We ran r²SCAN+rVV10 on the (001) cotunnite-type CaF2 surface and found that its surface energy γ is 0.83 J/m2. Measurements on CaF2 (Fm-3m) find a surface energy of 0.45 J/m² (298 K).

When the (210) Al2 Bi1 Sb1 surface in P-4m2 is calculated with r²SCAN+rVV10, the surface energy γ is 0.75 J/m2.

When the (221) Ga1 Pt2 Zn1 surface in Fm-3m is calculated with r²SCAN+rVV10, the surface energy γ is 1.43 J/m2.

When the (012) Ba4 Cu3 Mn2 O4 S4 surface in Ibam is calculated with r²SCAN, the surface energy γ is 0.65 J/m2.

We ran r²SCAN+rVV10 on the (110) Cd1 Hg1 Mg2 S4 surface in I-42m and found that its surface energy γ is 0.62 J/m2.

We ran r²SCAN on the (10-11) Al5 W1 surface in P6322 and found that its surface energy γ is 1.62 J/m2.

When the (011) surface of Ti3SiN in Cmcm is calculated with r²SCAN, the surface energy γ is 2.40 J/m2.

When the (211) Ru1 Zr3 surface in I-42m is calculated with r²SCAN, the surface energy γ is 1.81 J/m2.

When the (211) B1 Ta2 surface in I4/mcm is calculated with r²SCAN, the surface energy γ is 3.25 J/m2.

We ran r²SCAN+rVV10 on the (211) surface of PbLa2S4 in I-42d and found that its surface energy γ is 0.80 J/m2.

When the (10-11) surface of MgBe2N2 in P-3m1 is calculated with r²SCAN+rVV10, the surface energy γ is 1.43 J/m2.

We ran r²SCAN+rVV10 on the (31-2) Cd5 Na7 surface in C2/m and found that its surface energy γ is 0.45 J/m2.

We ran r²SCAN on the (310) Au4 Cs12 K3 surface in Im-3m and found that its surface energy γ is 0.11 J/m2.

We ran r²SCAN on the (100) surface of Dy3SnC in Pm-3m and found that its surface energy γ is 1.09 J/m2.

We ran r²SCAN+rVV10 on the (213) kesterite Ag2ZnSiS4 surface (remark: perhaps lowered by a distortion) and found that its surface energy γ is 0.69 J/m2.

When the (001) Ac1 Hf2 N3 surface in Immm is calculated with r²SCAN, the surface energy γ is 1.21 J/m2.

We ran r²SCAN+rVV10 on the (110) Cu1 Mn2 Pd6 surface in P42/mnm and found that its surface energy γ is 2.00 J/m2.

When the (10-10) Cu4 In1 Mn1 surface in P63mc is calculated with r²SCAN, the surface energy γ is 1.42 J/m2.

We ran r²SCAN on the (11-20) Cr1 Na1 O4 Rb1 surface in P31c (nonmagnetic calculation) and found that its surface energy γ is 0.30 J/m2.

When the (01-12) Hf1 N3 Ti2 surface in P-3m1 is calculated with r²SCAN, the surface energy γ is 1.51 J/m2.

When the (011) Ca3 Ir1 Si3 surface in Cmcm is calculated with r²SCAN, the surface energy γ is 0.98 J/m2.

We ran r²SCAN on the (110) In5 O12 Y3 surface in Ia-3d and found that its surface energy γ is 1.66 J/m2.

When the (20-1) Ge2 Ni1 U2 surface in C2/m is calculated with r²SCAN, the surface energy γ is 1.07 J/m2.

When a (10-1) slab of kermesite (Sb2OS2) is calculated with r²SCAN+rVV10, the surface energy γ is 0.20 J/m2.